Calculated properties

| Formula | Space group | Theory | Lowest optical phonon at the zone centre (negative if imaginary) [cm⁻¹] |
|---|---|---|---|
| orthorhombic barium cobalt silicide BaCoSi₂ | Pmmn, no. 59 | DFT (PBEsol) | 79.03 |